Computed values

Formula & System & Method & Remark & ¹⁷O C_Q [MHz] \\
\hline
amorphous InGaZnO$_{4}$ generated with a cooling rate of 3 K/ps & O atom (bonded to 2 In, 1 Ga and 1 Zn; 3.26 Å from the defect) at an O vacancy (charge 0; the missing O was bonded to 1 In, 1 Ga and 2 Zn; nearest metals In at 1.5 Å, Ga at 1.8 Å, Zn at 2.2 Å, Zn at 2.7 Å and Ga at 3.5 Å) & LAK on r2SCAN geometries & such values missed their lab check; a learned potential made the glass; includes a lasting rearrangement of the glass & 1.39 \\